crystal  symmetry  system  theory  remark  result
cubic Mg-Ti-Ru-Pt compound MgTiRuPt  F$\bar{4}$3m  -  r²SCAN  -  modulus of elasticity in shear 99 GPa; modulus of elasticity 253 GPa
CsAg2I3  Pnma  -  HSE  -  theoretical smallest direct gap 3.36 eV; theoretical band-gap energy (incl. SOC) 3.06 eV
tetragonal lutetium iridium germanide Lu$_5$Ir$_4$Ge$_{10}$  P4/mbm  -  r²SCAN  -  mass density 11.20 g/cm3; energy relative to competing phases -5 meV atom⁻¹; atomisation energy per atom 5.45 eV/atom; density of states at the Fermi level 0.33 per eV per atom
Hf2Zr2TiC3N2  Cm  -  r²SCAN  -  volume 11.9 Å³ per atom
LaLu(BO3)2  Pmc21  -  an estimate of Ce³⁺'s light (r2SCAN+U ΔSCF and a learned potential's force constants)  -  estimated Ce³⁺ Stokes shift 0.68 eV; predicted full width at half maximum of each of the two Ce³⁺ emission sub-bands at room temperature 330 meV
triclinic Y$_{13}$HfGe$_7$Se$_7$(1 2 0)  P$\bar{1}$  -  r²SCAN  -  r2SCAN E$_{ads}$(H$_2$, molecular) -0.21 eV
monoclinic cadmium indium telluride Cd$_4$In$_2$Te$_7$  C2  -  HSEsol  -  theoretical smallest direct gap 1.10 eV; mass density 5.83 g/cm3; energy relative to competing phases 53 meV atom⁻¹
orthorhombic calcium palladium tin oxide CaPdSn$_2$O$_6$  Cmmm  -  r2SCAN+rVV10  -  heat of formation -1.99 eV/atom
orthorhombic palladium oxide PdO$_2$  Pnnm  -  r²SCAN  -  theoretical smallest direct gap 0.85 eV
CaCe3Co4Si4  P4mm  -  r²SCAN  -  net magnetization 0.02 μ_B/atom
rhombohedral Ag$_3$BS$_3$  R3c  -  r²SCAN  -  mass density 5.16 g/cm3; energy relative to competing phases 33 meV atom⁻¹; atomisation energy per atom 3.62 eV/atom
tetragonal ordered BeSn$_{0.5}$Si$_{0.5}$P$_2$  I$\bar{4}$  -  r²SCAN  -  mass density 3.29 g/cm3; energy relative to competing phases 18 meV atom⁻¹; atomisation energy per atom 3.99 eV/atom
trigonal yttrium silver copper selenide Y$_3$AgCu$_2$Se$_6$  P31m  -  r²SCAN  -  volume 24.1 Å³ per atom
rhombohedral titanium cadmium nitride Ti$_2$CdN  R$\bar{3}$m  -  r²SCAN  the magnetic order is undecided  net magnetization 0.07 μ_B/atom
orthorhombic cesium zinc telluride Cs$_2$ZnTe$_2$  Ibam  -  r2SCAN+rVV10  -  modulus of elasticity in shear 5 GPa; modulus of elasticity 13 GPa
cubic barium bismuth indium oxide Ba$_2$BiInO$_6$  Fm$\bar{3}$m  -  r²SCAN  -  volume 15.2 Å³ per atom
triclinic Cs$_2$PtTe$_2$S  P$\bar{1}$  -  r²SCAN  -  bulk modulus B 18 GPa
NaSc2SnO2  P-3m1, no. 164  -  r²SCAN  -  volume 15.4 Å³ per atom
tetragonal Pb(CO$_3$)$_2$  I$\bar{4}$2d  He interstitial  r²SCAN  -  binding energy (BE) of one additional He atom -0.03 eV; change in cell volume induced by one extra helium atom 5.6 Å3; change in total magnetization of the cell upon insertion of one He atom 0.00 μB
monoclinic KAgZrSeS$_2$  P2$_1$/m  -  r²SCAN  -  heat of formation -1.36 eV/atom
K3LaF6  Ia-3  (111) surface  r2SCAN+rVV10  perhaps lowered by a distortion  surface energy 0.31 J m⁻²
orthorhombic Ba$_3$SiO  Pnma  -  r2SCAN+rVV10  -  mean sound velocity (Debye average) 2.40 km/s; fastest elastic wave speed in any crystal direction 3.89 km/s; slowest speed of sound in any crystal direction 2.00 km/s; polycrystalline acoustic impedance 19.2 MRayl; Cahill–Watson–Pohl κ$_L$,min at room temperature 0.45 W m-1 K-1
tetragonal Bi$_3$O$_2$Se$_3$(0 0 1)  I4/mmm  -  r2SCAN+rVV10  -  VBM depth below vacuum 5.07 eV
tetragonal Pb$_2$SeF$_2$  I4/mmm  -  r2SCAN+rVV10  -  theoretical band gap E$_g$ 1.20 eV
cubic Ba$_2$Sb$_7$I  P2$_1$3  -  HSE  -  theoretical smallest direct gap 1.61 eV
monoclinic Cu(HSO$_4$)$_2$(0 1 1)  P2$_1$/c  -  r2SCAN+U+rVV10  -  surface energy 0.20 J m⁻²
K2BaLa2Ti4O13  I4/mmm  -  r²SCAN  -  theoretical smallest direct gap 2.52 eV
hexagonal yttrium magnesium nitride YMg$_3$N$_3$  P6$_3$/mmc  -  r²SCAN  -  heat of formation -1.17 eV/atom
tetragonal Be$_3$Ge$_2$SiAs$_6$  I$\bar{4}$2d  -  r2SCAN+rVV10  -  mass density 4.66 g/cm3; energy relative to competing phases 1 meV atom⁻¹; atomisation energy per atom 3.84 eV/atom
monoclinic magnesium zinc oxide Mg$_2$Zn$_5$O$_7$  P2$_1$  -  HSE  -  net magnetization 0.00 μ_B/atom
monoclinic CsBa$_2$AgHg$_2$Te$_2$Se$_2$F$_2$  Cm  -  HSE  -  theoretical smallest direct gap 2.05 eV
CeZr2C2N  P4/nmm  -  r²SCAN  the magnetic order is undecided  largest atomic magnetic moment 0.24 μB; saturation magnetisation μ_0M_s 0.04 T; abs((N_↑ − N_↓)/(N_↑ + N_↓)) at E$_F$ 43 %; E(lowest non-FM order) − E(FM) 2 meV per magnetic atom